DFT results

Crystal	Symmetry	System	Functional	Remark	Energy of formation [eV]
trigonal TaVCSi	P-3m1	neutral Ta_i, 32-atom simulation cell, with respect to the elemental phases	r²SCAN+SOC	-	2.75
PtPd2Te3Se3	-	neutral Pd-on-Te antisite in a sheet, 36-atom cell, from the pure elements	LDA	doubtful: it includes the strain energy of another functional's geometry	1.59
WPd12In3	P4/mmm	neutral Pd vacancy (site 4 of 5), 32-atom cell, from the pure elements	LAK	doubtful: it includes the strain energy of another functional's geometry	1.18
V3Pd4	P6/mmm	neutral V-on-Pd antisite (14-fold site), 28-atom cell, Pd-rich	SevenNet-0 (machine-learned potential)	-	0.67
namansilite (MnNaSi2O6)	-	neutral Vac_O (site 1 of 3), 40-atom simulation cell, with respect to the elemental phases	HSE06	-	5.19
La2Ni3Zn5	P-4m2	neutral Ni vacancy (5-fold site), 30-atom cell, from the pure elements	PBEsol	-	0.88
monoclinic Y5LaAs6	C2/m	neutral As_i, 36-atom simulation cell, with respect to the elemental phases	HSE06	doubtful: it includes the strain energy of another functional's geometry	3.12
Ti3AsN	Cmcm	neutral N-on-As antisite, 30-atom cell, from the pure elements	OFR2	doubtful: it includes the strain energy of another functional's geometry	1.01
triclinic Ti3Zr4N7	P-1	neutral Vac_Ti (site 2 of 2), 28-atom simulation cell, with respect to the elemental phases	HSE06	doubtful: it includes the strain energy of another functional's geometry	2.87
tetragonal CuRh	I41/amd	neutral Rh_Cu, in the copper-rich limit, using a cell of 32 atoms	r2SCAN	-	-0.19
NiAu2In	P4/mmm	neutral Ni-on-In antisite, 32-atom cell, from the pure elements	HSE06	doubtful: it includes the strain energy of another functional's geometry	1.09
Pb3Sn2S4Se	Imm2	neutral Sn vacancy (site 2 of 2), 30-atom cell, from the pure elements	PET-OMat-S (machine-learned potential)	-	1.07
monoclinic In2Sc3YN6	P2/m	neutral Vac_Sc (site 1 of 2), 24-atom simulation cell, with respect to the elemental phases	r2SCAN	-	10.25
orthorhombic SnHgRbCs	Amm2	neutral Cs_Rb, 32-atom simulation cell, with respect to the elemental phases	r2SCAN	-	-0.09
monoclinic AlGa2B5N8	Pm	neutral Vac_B (site 2 of 5), 32-atom simulation cell, with respect to the elemental phases	r2SCAN	-	6.43
Cs2TcCl4I2	I4/mmm	neutral Tc vacancy, 36-atom cell, from the pure elements	MS1	doubtful: it includes the strain energy of another functional's geometry	2.97
In4Al2NP5	Pm	neutral P interstitial, 24-atom cell, from the pure elements	PBEsol	doubtful: the cell isn't fully relaxed	1.94
triclinic ordered GaAs0.5Sb0.5	P1	neutral Vac_Sb (site 1 of 4), 48-atom simulation cell, with respect to the elemental phases	r2SCAN	doubtful	2.85
rhombohedral BiSc2Te	R3m	neutral Vac_Te, 28-atom simulation cell, with respect to the elemental phases	MACE-MPA-0 (machine-learned potential)	-	3.63
Ba3SrMg8	P3m1	neutral Mg vacancy (site 1 of 4), 36-atom cell, from the pure elements	HSE06	doubtful: it includes the strain energy of another functional's geometry	1.00
trigonal Al4In2P5Sb	P3m1	neutral Vac_Al (site 4 of 4), 36-atom simulation cell, with respect to the elemental phases	LDA	doubtful: it includes the strain energy of another functional's geometry	4.60
trigonal Zn6Y2Ge3	P31m	neutral Vac_Ge, 33-atom simulation cell, with respect to the elemental phases	MACE-MPA-0 (machine-learned potential)	-	1.00
tetragonal AgPtY2	P4/mmm	neutral Y_Pt, 32-atom simulation cell, with respect to the elemental phases	r2SCAN	-	3.57
tetragonal YGe2TaO8	I-4m2	neutral Vac_O (site 1 of 2), 36-atom simulation cell, with respect to the elemental phases	LDA	doubtful: it includes the strain energy of another functional's geometry	3.75
VMnNi14	P4/mmm	neutral V-on-Ni antisite (site 5 of 5), 32-atom cell, from the pure elements	SevenNet-l3i5 (machine-learned potential)	-	-0.66
sodalite-type ZnO	-	neutral O_i, in the zinc-rich limit, using a cell of 24 atoms	r2SCAN	-	4.41
TaTi2C2Si	P-3m1	neutral N interstitial, 48-atom cell, from the pure elements	PBEsol	-	-1.03
tetragonal GaRh6Cr	P4/mmm	neutral Vac_Ga, 32-atom simulation cell, with respect to the elemental phases	PET-OMat-S (machine-learned potential)	-	3.13
rhombohedral ordered Si3.5Ge1.5C2	R3	neutral Vac_C (site 2 of 2), 42-atom simulation cell, with respect to the elemental phases	HSE06	doubtful: it includes the strain energy of another functional's geometry	2.15
HfTiIr4Zn2	P4/mmm	neutral Ti-on-Ir antisite, 32-atom cell, from the pure elements	r2SCAN	-	1.66
hexagonal Sc3O	P63/mcm	neutral Vac_Sc, in the scandium-rich limit, using a cell of 24 atoms	PBEsol	-	2.30
monoclinic Ga3BN2As2	Cm	neutral Vac_As (next to 2 B and 2 Ga), 32-atom simulation cell, with respect to the elemental phases	PET-OMat-S (machine-learned potential)	-	1.97